- Sc$_{2}$SnTe$_{4}$ (space group C2/m, monoclinic): the study of doping limits (r2SCAN+rVV10, against HSE06's band edges) n-type doping limit below the conduction band minimum 0.31 eV, VBM-referenced Fermi energy at the hole-doping limit -0.33 eV
- TlGaTe$_{2}$ (space group I4/mcm, tetragonal): the study of doping limits (r2SCAN, against HSE06's band edges) n-type doping limit below the conduction band minimum -0.15 eV
- Na$_{2}$ZrTeO$_{6}$ (space group R$\bar{3}$, rhombohedral): the study of doping limits (r2SCAN, against HSE06's band edges) n-type doping limit below the conduction band minimum 1.26 eV
- Na$_{2}$Ti$_{6}$O$_{13}$ (space group C2/m, monoclinic): the study of doping limits (r2SCAN, against HSE06's band edges) n-type doping limit below the conduction band minimum 0.27 eV, VBM-referenced Fermi energy at the hole-doping limit 2.11 eV, lower of the n-type and p-type doping limits 0.27 eV